formula	symmetry	method	result
CaCo2Ga intermetallic	R-3m	r²SCAN	total magnetic moment per atom 0.00 Bohr magnetons per atom
PbBiSbO6	P-31c	r2SCAN shifted to the HSE06 gap	static refractive index n(0) 2.23; high-frequency relative permittivity 4.98; index of refraction n for 589 nm light 2.35; long-wavelength birefringence 0.059; birefringence Δn at 589 nm 0.038; direct absorption onset at α = 1 μm⁻¹ 2.88 eV
AgCoF4	P21/c	HSE	computed band gap E_g 1.92 eV
EuBi2O4I	P4/mmm	r²SCAN	total magnetic moment per atom 0.00 Bohr magnetons per atom